Simulation summary

Q: What does LC-ωPBE-D3(BJ)/SMD//B3LYP-D4 with no outer waters and a literature proton hydration energy give for the ionization of the monoanion [WO2Cl2(OH)(H2O)]⁻ to the dianion [WO2Cl2(OH)2]²⁻ and H⁺ in aqueous media (remark: the same calculation in ωB97M-V/SMD missed its lab check; the method's mean absolute error on like measurements is 4.1 log units)?
A: The pKa at 25 °C is 6.1.

Task: estimate the ωB97M-V/C-PCM//B3LYP-D4 with no outer waters and a literature proton hydration energy result for the acid dissociation [InF3(H2O)4] ⇌ [InF3(OH)(H2O)2]⁻ + H2O + H⁺ in aqueous solution (remark: the same calculation in ωB97M-V/SMD missed its lab check).
Answer: pKa at 25 °C 3.1

Q: What does PBE0-D3(BJ)/SMD//B3LYP-D4 with no outer waters and a literature proton hydration energy give for H⁺ release in aqueous medium ([Sb(C3H2O4)(OH)(H2O)] + H2O ⇄ [Sb(C3H2O4)(OH)2(H2O)]⁻ + H⁺) (ligand, in any protonation state: malonate) (remark: the same calculation in ωB97M-V/SMD missed its lab check; the method's mean absolute error on like measurements is 4.1 log units)?
A: The pKa at 25 °C is 7.5.

Task: estimate the PBE0-D3(BJ)/SMD//B3LYP-D4 with 12 explicit outer waters result for the aqueous equilibrium [WO2(OH)2(H2O)2] ⇌ [WO3(OH)]⁻ + 2 H2O + H⁺ (remark: the same calculation in ωB97M-V/SMD missed its lab check; the method's mean absolute error on like measurements is 2.2 log units).
Answer: pKa at 25 °C 0.0

Task: estimate the PBE0-D3(BJ)/SMD//B3LYP-D4 with 12 explicit outer waters result for the reaction [Ga(C2H7O7P2)(H2O)4]²⁺ ⇌ [Ga(C2H6O7P2)(H2O)4]⁺ + H⁺ in aqueous solution (ligand, in any protonation state: 1-hydroxyethane-1,1-diphosphonate) (remark: the same calculation in ωB97M-V/SMD missed its lab check; the method's mean absolute error on like measurements is 2.2 log units).
Answer: pKa at 25 °C -2.3

Q: What does PBE0-D3(BJ)/SMD//B3LYP-D4 with no outer waters and a literature proton hydration energy give for the aqueous equilibrium [La(H2PO4)(H2O)8]²⁺ ⇌ [La(HPO4)(H2O)8]⁺ + H⁺ (ligand, in any protonation state: phosphate) (remark: the same calculation in ωB97M-V/SMD missed its lab check; the method's mean absolute error on like measurements is 4.1 log units)?
A: The pKa at 25 °C is 6.2.

Task: estimate the r2SCAN-D4/SMD//B3LYP-D4 with 12 explicit outer waters result for the acid ionization [RuF(OH)3(H2O)2](aq) ⇌ H⁺(aq) + [RuF(OH)4(H2O)]⁻(aq) (remark: the same calculation in ωB97M-V/SMD missed its lab check; the method's mean absolute error on like measurements is 2.6 log units; a structure keeps a stray imaginary mode).
Answer: pKa at 25 °C 3.2

Task: estimate the ωB97M-V/SMD//B3LYP-D4 with 12 explicit outer waters result for the aqueous equilibrium [Ru(NH2OH)(H2O)5]²⁺ ⇌ [Ru(NH2OH)(OH)(H2O)4]⁺ + H⁺ (ligand, in any protonation state: hydroxylamine) (remark: this method missed its lab check; the method's mean absolute error on like measurements is 1.6 log units).
Answer: pKa at 25 °C 7.5 and standard Gibbs energy of reaction at 25 °C 42.9 kJ/mol

Task: estimate the ωB97M-V/SMD//B3LYP-D4 with 12 explicit outer waters result for the dissociation of [Ga(C6H4O2)(H2O)4]⁺ into [Ga(C6H4O2)(OH)(H2O)3] and H⁺ in aqueous solution (ligand, in any protonation state: catecholate) (remark: this method missed its lab check; the method's mean absolute error on like measurements is 1.6 log units).
Answer: pKa at 25 °C 5.4 and standard Gibbs energy of reaction at 25 °C 30.5 kJ/mol

Q: What does ωB97M-V/SMD//B3LYP-D4 with 12 explicit outer waters give for the reaction [Hf(OH)2(H2O)6]²⁺ ⇌ [Hf(OH)3(H2O)4]⁺ + H2O + H⁺ in aqueous solution (remark: this method missed its lab check; the method's mean absolute error on like measurements is 1.6 log units)?
A: The pKa at 25 °C is 2.4 and the standard Gibbs energy of reaction at 25 °C is 13.8 kJ/mol.

Q: What does PBE0-D3(BJ)/SMD//B3LYP-D4 with no outer waters and a literature proton hydration energy give for the acid dissociation [GeF3(OH)(H2O)2] ⇌ [GeF3(OH)2]⁻ + H2O + H⁺ in aqueous solution (remark: the same calculation in ωB97M-V/SMD missed its lab check; the method's mean absolute error on like measurements is 4.1 log units)?
A: The pKa at 25 °C is -3.7.

Task: estimate the ωB97M-V/SMD//B3LYP-D4 with 12 explicit outer waters result for the acid ionization [Zn(C4H4O6)(H2O)5](aq) ⇌ H⁺(aq) + [Zn(C4H4O6)(OH)(H2O)4]⁻(aq) (ligand, in any protonation state: L-tartrate) (remark: this method missed its lab check; the method's mean absolute error on like measurements is 1.6 log units).
Answer: pKa at 25 °C 12.7 and standard Gibbs energy of reaction at 25 °C 72.5 kJ/mol

Task: estimate the r2SCAN-D4/SMD//B3LYP-D4 with 12 explicit outer waters result for the reaction [Y(HO2)(H2O)6]²⁺ ⇌ [Y(HO2)(OH)(H2O)5]⁺ + H⁺ in aqueous solution (ligand, in any protonation state: peroxide) (remark: the same calculation in ωB97M-V/SMD missed its lab check; the method's mean absolute error on like measurements is 2.6 log units).
Answer: pKa at 25 °C 2.9

Task: estimate the ωB97M-V/C-PCM//B3LYP-D4 with no outer waters and a literature proton hydration energy result for the dissociation of [Ru(C2O4)(H2O)4]⁺ into [Ru(C2O4)(OH)(H2O)3] and H⁺ in aqueous solution (ligand, in any protonation state: oxalate) (remark: the same calculation in ωB97M-V/SMD missed its lab check).
Answer: pKa at 25 °C -5.5

Q: What does ωB97M-V/SMD//B3LYP-D4 with 12 explicit outer waters plus a DLPNO-CCSD(T) correction found without them give for the aqueous equilibrium [TeOF3(OH)2]⁻ ⇌ [TeO2F3(OH)]²⁻ + H⁺ (remark: the same calculation in ωB97M-V/SMD missed its lab check; the method's mean absolute error on like measurements is 1.9 log units)?
A: The pKa at 25 °C is 6.7.

Q: What does LC-ωPBE-D3(BJ)/SMD//B3LYP-D4 with no outer waters and a literature proton hydration energy give for the aqueous equilibrium [VO(O2)(H2O)4]⁺ ⇌ [VO(O2)(OH)(H2O)3] + H⁺ (ligand, in any protonation state: peroxide) (remark: the same calculation in ωB97M-V/SMD missed its lab check; the method's mean absolute error on like measurements is 4.1 log units)?
A: The pKa at 25 °C is 3.6.

Task: estimate the ωB97M-V/SMD//B3LYP-D4 with no outer waters and a literature proton hydration energy result for Ti(OH)4(H2O)2(aq) = TiO(OH)3⁻ + 2 H2O + H⁺ (remark: this method missed its lab check; the method's mean absolute error on like measurements is 4.1 log units).
Answer: pKa at 25 °C 1.6 and standard Gibbs energy of reaction at 25 °C 9.2 kJ/mol

Q: What does PBE0-D3(BJ)/SMD//B3LYP-D4 with no outer waters and a literature proton hydration energy give for the acid ionization [AsO(OH)3](aq) ⇌ H⁺(aq) + [AsO2(OH)2]⁻(aq) (remark: the same calculation in ωB97M-V/SMD missed its lab check; the method's mean absolute error on like measurements is 4.1 log units)?
A: The pKa at 25 °C is 5.6.

Task: estimate the ωB97M-V/SMD//B3LYP-D4 with 12 explicit outer waters result for the reaction [Ti(OH)(H2O)5]²⁺ ⇌ [Ti(OH)2(H2O)4]⁺ + H⁺ in aqueous solution (remark: this method missed its lab check; the method's mean absolute error on like measurements is 1.6 log units).
Answer: pKa at 25 °C 3.9 and standard Gibbs energy of reaction at 25 °C 22.4 kJ/mol

Task: estimate the r2SCAN-D4/SMD//B3LYP-D4 with 12 explicit outer waters result for the acid dissociation [Ag(C6H5N3)(H2O)3]⁺ ⇌ [Ag(C6H4N3)(H2O)] + 2 H2O + H⁺ in water (ligand, in any protonation state: benzotriazole) (remark: the same calculation in ωB97M-V/SMD missed its lab check; the method's mean absolute error on like measurements is 2.6 log units).
Answer: pKa at 25 °C 2.4

Q: What does LC-ωPBE-D3(BJ)/SMD//B3LYP-D4 with no outer waters and a literature proton hydration energy give for the aqueous equilibrium [Ni(H2PO4)(H2O)5]⁺ ⇌ [Ni(HPO4)(H2O)5] + H⁺ (ligand, in any protonation state: phosphate) (remark: the same calculation in ωB97M-V/SMD missed its lab check; the method's mean absolute error on like measurements is 4.1 log units)?
A: The pKa at 25 °C is 5.3.

Task: estimate the ωB97M-V/SMD//B3LYP-D4 with 12 explicit outer waters result for the acid dissociation equilibrium [Mo(H2O)6]³⁺ ⇌ [Mo(OH)(H2O)5]²⁺ + H⁺ in water (remark: this method missed its lab check; the method's mean absolute error on like measurements is 1.6 log units).
Answer: pKa at 25 °C 0.4 and standard Gibbs energy of reaction at 25 °C 2.2 kJ/mol

Q: What does ωB97M-V/C-PCM//B3LYP-D4 with no outer waters and a literature proton hydration energy give for the aqueous equilibrium [MoOCl(OH)3(H2O)]⁻ ⇌ [MoO2Cl(OH)2]²⁻ + H2O + H⁺ (remark: the same calculation in ωB97M-V/SMD missed its lab check)?
A: The pKa at 25 °C is 15.2.

Task: estimate the PBE0-D3(BJ)/SMD//B3LYP-D4 with no outer waters and a literature proton hydration energy result for H⁺ release from aqueous [Co(C4H5O6)(H2O)4]⁺ with elimination of H2O to form dissolved [Co(C4H4O6)(H2O)3] (ligand, in any protonation state: L-tartrate) (remark: the same calculation in ωB97M-V/SMD missed its lab check; the method's mean absolute error on like measurements is 4.1 log units).
Answer: pKa at 25 °C 0.9